{"compound": "ordered W₀.₅Mo₀.₅O₃", "space_group": "Cmcm", "system": "biaxial ε_∥ = -4.5%, (001) plane", "method": "PBEsol", "remark": "doubtful", "E_strain [meV atom⁻¹]": 73.27, "average in-plane stress (tensile positive) [GPa]": -20.71}